Computed values

Compound, Space group, System, Method, Average outward displacement of the defect's nearest neighbors [angstrom], Largest displacement magnitude among host-lattice atoms [angstrom]
In3PAs2, No. 4, "neutral As vacancy (site 1 of 2), 24-atom cell", r2SCAN, -0.175, 0.590
SrAg6Zn6, C2/m, "neutral Zn vacancy (site 1 of 2), 26-atom cell", r2SCAN, 0.012, 0.253
Hf3TiN4, C2/m, "neutral N vacancy (site 4 of 5), 48-atom cell", r2SCAN, -0.008, 0.060
Rb3NiF7, No. 127, "neutral Rb vacancy (10-fold site), 44-atom cell", r2SCAN, 0.090, 0.253